First-principles data

Calculations on a Zn atom (neighbours O at 1.88, 1.91 and 1.95 Å; nearest metal Ga at 2.97 Å; 4.56 Å from the defect) at an O vacancy (charge +1; the missing O was bonded to 1 In, 2 Ga and 1 Zn; nearest metals Ga at 1.9 Å, Ga at 2.1 Å, In at 2.3 Å, Zn at 2.5 Å and Ga at 2.9 Å) in low-density non-crystalline InGaZnO<sub>4</sub> (mass density 4.75 g/cm³) with DFT (r2SCAN) (remark: a learned potential made the glass; this form is never the stable one in HSE06) yield a s-projected atomic spin population (PAW sphere) of 0.006 electrons, a p-electron spin moment of the atom within its PAW sphere of 0.004 electrons and a local d spin magnetization in the PAW sphere of 0.002 electrons.